DFT results

a free-standing (001) film of 6 cation layers cut from polar orthorhombic (Pca21) Hf0.5Zr0.5O2, polar axis c, Hf and Zr in alternate planes, with 1 × (OH⁻ added on the positive face and H⁺ added on the negative face) per 26 Å² cell
functional: one-shot HSE06 on r2SCAN+rVV10 orbitals and geometries
remark: not checked against measurements; rough, as the bare film leaves this phase
reaction energy relative to the bare film per pair of charges added to the surfaces, with uptake of H2O (negative if favorable): -0.324 eV

a-InZnO (In:Zn = 1:2), Zn atom (bonded to 4 O; 3.76 Å from the defect) at an O vacancy (charge +2; the missing O was bonded to 1 In and 3 Zn; nearest metals Zn at 1.9 Å, Zn at 2.3 Å, In at 2.3 Å, Zn at 2.6 Å and Zn at 2.9 Å)
functional: DFT-r2SCAN
remark: not checked against measurements; a learned potential made the glass; without the cell's charged background, about 0.2 eV higher per unit of positive charge; with the core hole its sign may differ
initial-state zinc 1s core-electron binding energy minus its mean value in the film without defects: -0.14 eV
initial-state Zn 1s core-level binding energy shift relative to the same atom in the defect-free structure: 0.09 eV

an adlayer of atomic Ir on Ir(100), 1.19 nm² cell
functional: r2SCAN+rVV10//rev-vdW-DF2
remark: not checked against measurements
average formation energy per adsorbate with respect to solid Ir, 0.8 adsorbates/nm²: 0.90 eV
average formation energy per adsorbate with respect to solid Ir, 13.4 adsorbates/nm²: -0.02 eV

reaction Cu(P(CH3)3)(Cp)* + H* → Cu(P(CH3)3)* + CpH* on Al/Cu-terminated θ-CuAl2(101)
functional: optB88-vdW//rev-vdW-DF2
remark: this method puts whole depositions too far uphill; a bond is so stretched that an adsorbate may be little more than its pieces
ΔE of reaction with adsorbates at infinite separation: -0.46 eV